Formula  Case  Theory  Remark  Result
non-crystalline In-Zn oxide of metal composition In:Zn = 2:1  In atom (neighbours O at 2.03, 2.10 and 2.14 Å; H at 1.74 Å; nearest metal Zn at 3.25 Å; 1.74 Å from the defect) at an O vacancy holding one H (charge -1; as H on metal; the missing O was bonded to 3 In; nearest metals In at 1.8 Å, In at 2.1 Å, In at 2.7 Å, In at 3.5 Å and In at 3.6 Å)  LAK on r2SCAN geometries  such values missed their lab check, which had only other elements; a learned potential made the glass; it may ionize in a larger cell; metals trap two of the electrons, and in HSE06 such forms are almost never as stable as charge +1  quadrupole coupling constant C_Q of ¹¹⁵In -327 MHz; quadrupolar asymmetry 0.27
a-InGaZnO (In:Ga:Zn = 10:1:1)  In atom (neighbours O at 1.99, 2.05, 2.06 and 2.07 Å; nearest metal Zn at 3.15 Å; 2.17 Å from the defect) at an O vacancy (charge +2; the missing O was bonded to 4 In; nearest metals In at 2.0 Å, In at 2.2 Å, In at 2.3 Å, In at 2.3 Å and Ga at 3.4 Å)  LAK on r2SCAN geometries  such values missed their lab check, which had only other elements; a learned potential made the glass  quadrupole coupling constant C_Q of ¹¹⁵In -282 MHz; quadrupolar asymmetry 0.65
a-InGaZnO (In:Ga:Zn = 3:2:1)  In atom (bonded to 5 O; 3.47 Å from the defect) at interstitial H (charge -1; as H on metal; nearest metals In at 1.8 Å, Ga at 2.5 Å, Zn at 2.7 Å, In at 3.0 Å and Ga at 3.1 Å)  LAK on r2SCAN geometries  such values missed their lab check, which had only other elements; a learned potential made the glass; usually not the lowest form at this charge  quadrupole coupling constant C_Q of ¹¹⁵In 256 MHz
non-crystalline In-Ga oxide of metal composition In:Ga = 1:1  In atom (bonded to 6 O at 2.05 to 2.29 Å), defect-free, melt-quenched sample 8  r2SCAN  such values missed their lab check, which had only other elements; a learned potential made the glass  quadrupole coupling constant C_Q of ¹¹⁵In 240 MHz; quadrupolar asymmetry 0.74
a-InGaZnO (In:Ga:Zn = 4:1:1)  In atom (bonded to 6 O; 3.36 Å from the defect) at an O vacancy holding two H (charge 0; as two H on metals; the missing O was bonded to 3 In and 1 Zn; nearest metals In at 2.2 Å, Zn at 2.2 Å, In at 2.3 Å, In at 2.5 Å and Ga at 3.2 Å)  r2SCAN  such values missed their lab check, which had only other elements; a learned potential made the glass  quadrupole coupling constant C_Q of ¹¹⁵In 237 MHz; quadrupolar asymmetry 0.34
a-InGaZnO (In:Ga:Zn = 3:1:1)  In atom (bonded to 6 O and 1 H; to 6 O without the defect; 2.11 Å from the defect) at an O vacancy with one H 2.8 Å away (charge -1; as H on metal; the missing O was bonded to 3 In; the metals nearest to the vacant site are In at 1.6 Å, In at 1.8 Å, In at 2.3 Å, In at 3.2 Å and Ga at 3.6 Å)  r2SCAN  such values missed their lab check, which had only other elements; a learned potential made the glass; it may ionize in a larger cell; metals trap two of the electrons, and in HSE06 such forms are almost never as stable as charge +1  quadrupole coupling constant C_Q of ¹¹⁵In 199 MHz; quadrupolar asymmetry 0.60
amorphous In-Ga oxide (In:Ga = 2:1)  In atom (bonded to 6 O; 2.30 Å from the defect) at an O vacancy (charge +2; the missing O was bonded to 4 In; nearest metals In at 2.3 Å, In at 2.4 Å, In at 2.5 Å, In at 2.8 Å and In at 3.0 Å)  LAK on r2SCAN geometries  such values missed their lab check, which had only other elements; a learned potential made the glass  quadrupole coupling constant C_Q of ¹¹⁵In 243 MHz
amorphous In-Zn oxide (In:Zn = 5:1)  In atom (bonded to 5 O; 4.00 Å from the defect) at an O vacancy (charge +2; the missing O was bonded to 3 In; nearest metals In at 1.9 Å, In at 2.0 Å, In at 2.2 Å, In at 3.7 Å and In at 3.9 Å)  r2SCAN  such values missed their lab check, which had only other elements; a learned potential made the glass  quadrupole coupling constant C_Q of ¹¹⁵In 223 MHz; quadrupolar asymmetry 0.59
non-crystalline In-Ga oxide of metal composition In:Ga = 1:2  In atom (bonded to 6 O; 2.55 Å from the defect) at interstitial H (charge +1; as a hydroxyl; nearest metals Ga at 2.4 Å, Ga at 2.5 Å, In at 2.5 Å, Ga at 2.6 Å and In at 2.8 Å)  r2SCAN  such values missed their lab check, which had only other elements; a learned potential made the glass  quadrupole coupling constant C_Q of ¹¹⁵In -219 MHz; quadrupolar asymmetry 0.63
glassy In2O3  In atom (bonded to 5 O and 1 H; to 6 O without the defect; 2.08 Å from the defect) at interstitial H (charge -1; as H on metal; nearest metals In at 1.9 Å, In at 2.1 Å, In at 2.9 Å, In at 3.3 Å and In at 3.4 Å)  r2SCAN  such values missed their lab check, which had only other elements; a learned potential made the glass; usually not the lowest form at this charge  quadrupole coupling constant C_Q of ¹¹⁵In -277 MHz; quadrupolar asymmetry 0.69
non-crystalline In-Ga oxide of metal composition In:Ga = 3:1  In atom (bonded to 5 O; to 6 O without the defect; 2.36 Å from the defect) at an O vacancy holding one H (charge +1; as H on metal; the missing O was bonded to 4 In; nearest metals In at 2.2 Å, In at 2.3 Å, In at 2.3 Å, In at 2.4 Å and In at 3.6 Å)  HSE06 on r2SCAN geometries  such values missed their lab check, which had only other elements; a learned potential made the glass  quadrupole coupling constant C_Q of ¹¹⁵In -261 MHz
a-InGaZnO4 cooled at a rate of 270 × 10¹² K/s  In atom (bonded to 6 O; 3.38 Å from the defect) at interstitial H (charge +1; as a hydroxyl; nearest metals Ga at 2.4 Å, Zn at 2.5 Å, Ga at 3.2 Å, Ga at 3.3 Å and In at 3.4 Å)  HSE06 on r2SCAN geometries  such values missed their lab check, which had only other elements; a learned potential made the glass; the sign means little, as η is near 1  quadrupole coupling constant C_Q of ¹¹⁵In 173 MHz